- elementary step CH₃CH₂I* → CH₂CH₂I* + H* on Br-covered Mo(110) with 5.3 preadsorbed Br atoms per nm², in-plane cell area 1.12 nm²: rev-vdW-DF2 (remark: this method missed its lab check on clean surfaces' barriers; the layer rearranges into a higher form than its reference, and a lower one may exist; an adsorbed state may be short-lived; the saddle is mainly another motion than the bond's breaking; further bonds break past the saddle) reverse reaction barrier with respect to separately adsorbed products 0.20 eV
- H elimination from adsorbed Si₃H₈ to adsorbed SiH₃SiH₂SiH₂ on Si-terminated IrSi(011) (lattice axes b < a < c) carrying 5.1 F/nm², in-plane cell area 1.57 nm²: optB88-vdW//rev-vdW-DF2 (remark: the same calculation in rev-vdW-DF2 missed its lab check on clean surfaces' barriers) reverse reaction barrier with respect to separately adsorbed products 1.36 eV
- SiH₂Cl₂(ad) → SiH₂Cl(ad) + Cl(ad) on RuSi(110) (CsCl prototype, Ru/Si-terminated) with Ru precoverage 16.5 nm⁻², in-plane cell area 0.97 nm²: RPBE//rev-vdW-DF2 (remark: the surface itself rearranges; the program warned about an electronic state; an adsorbed state may be short-lived; a lower path, on which other bonds change too, may exist; the path may rise further; only an estimate, as no saddle converged; the top lies below the separated reactants or products) reverse reaction barrier with respect to separately adsorbed products 2.01 eV
- H₂* → 2H* step on Ir(211) precovered with methylcyclopentadienyl (MeCp) at 2.2 per nm², in-plane cell area 1.82 nm²: optB88-vdW//rev-vdW-DF2 (remark: the same calculation in rev-vdW-DF2 missed its lab check on clean surfaces' barriers; the barrier may be too high, as the path starts above the reactants' lowest state; the saddle is mainly another motion than the bond's breaking) reverse reaction barrier with respect to separately adsorbed products 1.48 eV, transition-state energy referenced to the vapor-phase reactant 0.26 eV
- CH₃OH* dissociation into CH₃* and OH* on Ru(10-15) with 5.9 preadsorbed C₂H₅ per nm², in-plane cell area 1.35 nm²: r2SCAN+rVV10//rev-vdW-DF2 (remark: the same calculation in rev-vdW-DF2 missed its lab check on clean surfaces' barriers; the layer rearranges into a higher form than its reference, and a lower one may exist; the layer rearranges into a lower form than its reference; the layer has a lower arrangement that the search missed; the search may have missed a lower arrangement of the layer) reverse reaction barrier with respect to separately adsorbed products 1.96 eV
- H₂* → 2 H* on the (112) facet of tetragonal WSi₂, Si-terminated and precovered with 9.6 N per nm², in-plane cell area 1.24 nm²: RPBE//rev-vdW-DF2 (remark: the surface itself rearranges; the layer has a lower arrangement that the search missed; counts from the reactant's rearranged layer; the top may be too high, as its layer is in a higher form than the reactant's; may include a further rebuilding of the surface) reverse reaction barrier with respect to separately adsorbed products 4.05 eV